{"compound": "an O vacancy with added NH near the interface of amorphous Al2O3 on amorphous In3GaZn2O8", "system": "0.4 Å into the amorphous In3GaZn2O8 from interface 1", "method": "DFT (r2SCAN)", "remark": "one site in one model; shallow levels aren't counted; includes a wider rearrangement of the stack", "stable charge state at the VBM of amorphous In3GaZn2O8 [e]": 3, "charge state of lowest formation energy at the conduction band minimum of amorphous In3GaZn2O8 [e]": 0.00}
{"compound": "interstitial O atom in the vicinity of the a-HfO2/a-In3GaZn2O8 interface", "system": "0.4 Å into the amorphous In3GaZn2O8 from interface 1, bonded to 1 Hf + 1 O + 2 Zn at charge 0, bonded to 2 In + 2 Zn at charge -2", "method": "hybrid DFT (HSE06)", "remark": "one site in one model; shallow levels aren't counted", "stable charge state at the VBM of amorphous In3GaZn2O8 [e]": 0.00, "charge state of lowest formation energy at the conduction band minimum of amorphous In3GaZn2O8 [e]": -2}